Calculated properties

Formula & Space group & Functional & Volume [Å³ per atom] \\
\hline
ScTaN$_{2}$ & No. 166 & r2SCAN & 10.8 \\
Gd2Ti2O7 & Fd-3m & r2SCAN & 12.0 \\